DFT results

CdI2-type HfS2, isolated sheet, 2 layers; HSE06@PBE; calculated band gap 2.1 eV [observed: bulk HfS2 (P-3m1): band gap 1.96 eV]
TaVO5(010) [P2_1/m], 5.6 Å film; PBE; mean distance to the nearest neighbour 1.766 Å; distance between the film's outermost nuclei 5.523 Å; shortest distance between two atoms 1.583 Å
Zn2GeP2Cl2 [C2], isolated sheet, 2 layers; HSE06@PBE; calculated band gap 0.8 eV
CdCl2-type CoCl2 [R-3m], isolated sheet, 2 layers; LDA; largest spin moment on one atom 2.418 μB
delafossite LaCuO2(10-10) [R-3m], 6.7 Å film; HSE06; electron affinity 3.8 eV
Y2STe2 [Amm2]; r2SCAN; shear modulus (Hill average) 17.65 GPa; Young's modulus (Hill average) 47.49 GPa; Poisson's ratio (Hill average) 0.345; longitudinal speed of sound in a polycrystal 4.055 km/s; transverse speed of sound in a polycrystal 1.972 km/s; elastic Debye temperature 203.6 K
D022 TaPd3(100) [I4/mmm], 5.9 Å film; PBE; mean distance to the nearest neighbour 2.696 Å; distance between the film's outermost nuclei 4.024 Å; shortest distance between two atoms 2.663 Å
LaScO3 [R-3c]; PBE; energy of formation -3.5 eV per atom
Pd3P2S8 [P-3m1], isolated sheet, 1 layer; PBE+D3(BJ) (remark: doubtful); hole mass (harmonic mean over directions) 1.077 m_e
2H-WSe2 [P63/mmc], neutral W vacancy, under +0.8% of biaxial strain in the (0001) plane, 24-atom cell; HSE06 (remark: doubtful: the moment doesn't fit the electron count, so bands are partly filled on this k-mesh); calculated gap between filled and empty levels 0.000 eV; net spin moment of the cell 1.5 μB; largest spin moment on one atom 0.143 μB
Pd(111), 4.6 Å film; revPBE (remark: doubtful: it includes the strain energy of another functional's geometry); surface energy 1.2 J/m² [observed: Pd (fcc, Fm-3m): mean surface energy 2.1 J/m²]
ordered Si0.75Ge0.25O2 [C2], neutral Si vacancy defect (site 2 of 2), 48-atom cell; PBE+D3(BJ); calculated widest gap near the Fermi level 3.016 eV; calculated gap between filled and empty levels 0.686 eV